Calculated properties

| compound | space group | functional | result |
|---|---|---|---|
| O8W2Zr | C2/c, monoclinic | DFT-HSE06 | magnetic moment per atom 0.00 Bohr magnetons per atom |
| (104)-oriented Ni3RuSc4 surface | P4/mmm, tetragonal | DFT-r2SCAN | r2SCAN molecular adsorption energy of H2S -1.09 eV |
| FeRh7 | Fm-3m, cubic | DFT-r2SCAN | V/N 13.6 A^3/atom |
| Se5Te | C2, monoclinic | HSE06 with spin-orbit coupling | computed band gap 1.30 eV |